Simulation summary

LiCu2PdCl6 (space group P1) was studied in DFT (r2SCAN), where its first-neighbor distance r(Cu–Cl) equals 2.26 Å, its first-neighbor distance r(Pd–Cl) equals 2.30 Å and its first-neighbor distance r(Li–Cl) equals 2.47 Å.
Within r2SCAN+rVV10, AgScI4 (space group P2/m) is found to have a first-neighbor distance r(Sc–I) of 2.87 Å and a first-neighbor distance r(Ag–I) of 2.98 Å.
Rb2RaU2O7 (space group I4/mmm) was studied in r2SCAN+U, where its first-neighbor distance r(U–O) equals 1.97 Å, its first-neighbor distance r(Rb–O) equals 2.84 Å and its first-neighbor distance r(Ra–O) equals 3.00 Å.
Within r2SCAN+rVV10, TlBrCl4 (space group C2/c) is found to have a first-neighbor distance r(Br–Cl) of 2.39 Å and a first-neighbor distance r(Tl–Cl) of 2.59 Å.
Within DFT (r2SCAN), CuPdTeO6 (space group C2/c) is found to have a first-neighbor distance r(Te–O) of 1.92 Å, a first-neighbor distance r(Pd–O) of 1.97 Å and a first-neighbor distance r(Cu–O) of 1.98 Å.
CaZrTeO6 (space group P-31c) was studied in DFT (r2SCAN), where its first-neighbor distance r(Te–O) equals 1.93 Å, its first-neighbor distance r(Zr–O) equals 2.11 Å and its first-neighbor distance r(Ca–O) equals 2.41 Å.
Within DFT (r2SCAN), KAsP2O8 (space group R-3) is found to have a first-neighbor distance r(P–O) of 1.48 Å, a first-neighbor distance r(As–O) of 1.81 Å and a first-neighbor distance r(K–O) of 2.89 Å.
Within DFT (r2SCAN), SrMg4ZnIn2 (space group R-3m) is found to have a first-neighbor distance r(Mg–Zn) of 2.65 Å, a first-neighbor distance r(Mg–In) of 2.87 Å and a first-neighbor distance r(Sr–Mg) of 3.47 Å.
potassium dodecafluoro-closo-dodecaborate (space group C2/c) was studied in DFT (r2SCAN), where its first-neighbor distance r(B–F) equals 1.37 Å and its first-neighbor distance r(K–F) equals 2.64 Å.
Within DFT (r2SCAN), HfVPd6 (space group P4/mmm) is found to have a minimum Pd–Pd interatomic distance of 2.76 Å, a first-neighbor distance r(V–Pd) of 2.76 Å and a first-neighbor distance r(Hf–Pd) of 2.79 Å.
MnPt2Cu (space group I4/mmm) was studied in DFT (r2SCAN), where its first-neighbor distance r(Mn–Pt) equals 2.68 Å and its first-neighbor distance r(Pt–Cu) equals 2.68 Å.
YPdAuZn (space group R3m) was studied in DFT (r2SCAN), where its first-neighbor distance r(Pd–Zn) equals 2.61 Å, its first-neighbor distance r(Au–Zn) equals 2.71 Å and its first-neighbor distance r(Y–Pd) equals 2.93 Å.
Within r2SCAN+rVV10, LiTlNpBr5 (space group C2/c) is found to have a first-neighbor distance r(Li–Br) of 2.49 Å, a first-neighbor distance r(Np–Br) of 2.88 Å and a first-neighbor distance r(Tl–Br) of 3.25 Å.
PbPa2Se6 (space group P-31m) was studied in r2SCAN+rVV10, where its first-neighbor distance r(Pa–Se) equals 2.77 Å and its first-neighbor distance r(Pb–Se) equals 3.05 Å.
Within DFT (r2SCAN), La2AuGe3 (space group C2/m) is found to have a minimum Ge–Ge interatomic distance of 2.51 Å, a first-neighbor distance r(Au–Ge) of 2.54 Å and a first-neighbor distance r(La–Ge) of 3.13 Å.
K3AgCu2Cl8 (space group P-3m1) was studied in r2SCAN+rVV10, where its first-neighbor distance r(Cu–Cl) equals 2.16 Å, its first-neighbor distance r(Ag–Cl) equals 2.59 Å and its first-neighbor distance r(K–Cl) equals 2.96 Å.
Nb4Te17I4 (space group C2/c) was studied in r2SCAN+rVV10, where its first-neighbor distance r(Nb–Te) equals 2.75 Å, its minimum Te–Te interatomic distance equals 2.75 Å and its first-neighbor distance r(Te–I) equals 3.15 Å.
Within r2SCAN+rVV10, Ba2TmInSe5 (space group Cmc2_1) is found to have a first-neighbor distance r(In–Se) of 2.52 Å, a first-neighbor distance r(Tm–Se) of 2.71 Å and a first-neighbor distance r(Ba–Se) of 3.25 Å.
Within r2SCAN+rVV10, CsAuPuS3 (space group Cmcm) is found to have a first-neighbor distance r(Au–S) of 2.40 Å, a first-neighbor distance r(Pu–S) of 2.71 Å and a first-neighbor distance r(Cs–S) of 3.50 Å.
PdCu4Zn15 (space group P4/mmm) was studied in DFT (r2SCAN), where its first-neighbor distance r(Cu–Zn) equals 2.63 Å, its minimum Zn–Zn interatomic distance equals 2.64 Å and its first-neighbor distance r(Pd–Zn) equals 2.66 Å.
KFe2PdBr8 (space group Cm) was studied in r2SCAN+U+rVV10, where its first-neighbor distance r(Fe–Br) equals 2.33 Å, its first-neighbor distance r(Pd–Br) equals 2.58 Å and its first-neighbor distance r(K–Br) equals 3.25 Å.
Within DFT (r2SCAN), RhOF (space group P2_1) is found to have a first-neighbor distance r(Rh–O) of 1.92 Å and a first-neighbor distance r(Rh–F) of 2.02 Å.
Within DFT (r2SCAN), LaYCu4Sn4 (space group P4mm) is found to have a first-neighbor distance r(Cu–Sn) of 2.49 Å, a first-neighbor distance r(Y–Cu) of 3.27 Å and a first-neighbor distance r(La–Sn) of 3.38 Å.
SmMn4Co8 (space group I4/mmm) was studied in DFT (r2SCAN), where its minimum Co–Co interatomic distance equals 2.27 Å, its first-neighbor distance r(Mn–Co) equals 2.43 Å and its first-neighbor distance r(Sm–Co) equals 3.00 Å.